Compound  Symmetry  Case  Functional  Remark  Surface energy [J/m2]
Ti4WIr3  I4/mmm  (103) surface  r2SCAN  -  2.7
tetragonal BaPb2Bi2  I4/mmm, no. 139  (116) surface plane  r²SCAN+rVV10  perhaps lowered by a distortion  0.4
monoclinic Mn3Pt7  C2/m, no. 12  (310) surface plane  r2SCAN  -  1.9
trigonal PbMn2Cl6  P-31m, no. 162  (2-1-11) surface plane  r²SCAN+U+rVV10  perhaps lowered by a distortion  0.4
orthorhombic ZnGeAsP  I212121, no. 24  (101) surface plane  r2SCAN  -  0.8
tetragonal Ga2BiSb  I-42d, no. 122  (102) surface plane  PBEsol  -  0.5
Y4Ge2N  I4/mmm  (103) surface  r2SCAN  -  1.1
tetragonal Ag2HgSiS4  I-42m, no. 121  (101) surface plane  r2SCAN  -  0.3
orthorhombic VMnGa5  Cmmm, no. 65  (210) surface plane  r2SCAN  perhaps lowered by a distortion  1.2
monoclinic NaMnTiTe4  Pm, no. 6  (001) surface plane  r2SCAN  -  0.2
Na2Pt3Al9  Cmcm  (310) surface  r2SCAN  -  1.2
orthorhombic Mn3Al2B2  Cmmm, no. 65  (151) surface plane  r2SCAN  -  2.1
Ba2TeI2  R-3m  (0001) surface  r²SCAN+rVV10  -  0.1
Cu2CdSiS4  Pmn21  (010) surface  r2SCAN  -  0.2
monoclinic K3EuV2O8  P21/m, no. 11  (111) surface plane  r2SCAN  -  0.5
gamma-zinc phosphate  -  (13-1) surface plane  r2SCAN  -  0.7
rhombohedral SbSiTe3  R-3, no. 148  (0001) surface plane  PBEsol  -  0.1
Pr2CuSi2  C2/m  (100) surface  r2SCAN  -  1.1
cubic Sc3TaOs4  Im-3m, no. 229  (321) surface plane  r2SCAN  -  2.7
tetragonal Ti2TaGe2  P4/mbm, no. 127  (111) surface plane  r2SCAN  -  2.1
tetragonal Ag4SiO4 (silver orthosilicate)  P42/n, no. 86  (110) surface plane  r2SCAN  -  0.7
scheelite-type barium tungstate  -  (114) surface plane  r²SCAN+U  -  0.6
Hf3Si2  P4/mbm  (111) surface  r2SCAN  -  2.2
NbI2Br2  Immm  (011) surface  r²SCAN+rVV10  -  0.1
cubic Sc2O  Fd-3m, no. 227  (111) surface plane  r2SCAN  -  1.2
Hf3ZrO8  I-42m  (001) surface  r2SCAN  -  1.4
orthorhombic MoCoB2  Pnma, no. 62  (001) surface plane  r2SCAN  -  2.5
rhombohedral TiNb2C2  R-3m, no. 166  (01-18) surface plane  r2SCAN  -  2.5
trigonal CsSc(SO4)2  P-3m1, no. 164  (0001) surface plane  r²SCAN+rVV10  -  0.3
rhombohedral PrAgAl2  R-3m, no. 166  (10-17) surface plane  r2SCAN  -  1.2
cubic TiFeCoAl  F-43m, no. 216  (110) surface plane, spin polarisation off  r²SCAN+rVV10  -  3.3
Lu2ZnSe4  Fd-3m  (311) surface  r2SCAN  -  0.7